Simulation summary

| formula | space group | system | functional | remark | surface formation energy [J/m²] | experimental value |
|---|---|---|---|---|---|---|
| (100)-oriented rutile-type zirconium dioxide surface | - | 9.7 Å film | MS2 | doubtful: it includes the strain energy of another functional's geometry | 1.22 | ZrO2 (monoclinic, P21/c): mean surface energy = 1.9 J/m² (surface enthalpy, derived from calorimetric data) |
| hcp Cd | P63/mmc | (0001) surface, 10.6 Å film | PET-MAD-S 1.6 (machine-learned potential) | - | 0.35 | Cd (phase not stated): mean surface energy = 0.67 J/m² (573 K) |
| GaAl3N4 | Cm | (010) surface, 6.3 Å film | DFT (PBEsol) | - | 2.26 | - |
| (001)-oriented TiGeSi surface | C2/c, no. 15 | 8.6 Å film | DFT (PBE) | doubtful: it includes the strain energy of another functional's geometry | 1.65 | - |
| stishovite (SiO2) | P42/mnm | (110) surface, 5.9 Å film | DFT (PBE) | doubtful: it includes the strain energy of another functional's geometry | 0.92 | SiO2 (phase not stated): mean surface energy = 0.287 J/m² (surface free energy in vacuo) |
| palladium(II) selenide (PdSe) | P63/mmc, no. 194 | (11-20) face, 5.7 Å film | DFT (PBE) | doubtful: it includes the strain energy of another functional's geometry | 0.46 | - |
| (100)-oriented MnP-type iridium monosilicide surface | - | 5.5 Å film | PET-OMAD-S (machine-learned potential) | - | 2.69 | - |
| (10-10)-oriented Zr2CAl MAX phase surface | P63/mmc, no. 194 | 14.2 Å film | DFT (PBE) | doubtful: it includes the strain energy of another functional's geometry | 2.16 | - |
| (11-20)-oriented NaSnN surface | P63mc, no. 186 | 5.0 Å film | DFT (PBEsol) | - | 0.94 | - |
| (11-20)-oriented InGaMgO4 surface | R3m, no. 160 | 8.4 Å film | DFT (PBEsol) | - | 1.24 | - |
| Mg4ZnS5 | C2/m | (100) surface, 15.9 Å film | vdW-DF-cx | doubtful: it includes the strain energy of another functional's geometry | 1.52 | - |
| (010)-oriented β-pentalithium aluminate surface | - | 9.6 Å film | PET-MAD-S 1.6+D3(BJ) (machine-learned potential) | - | 1.41 | - |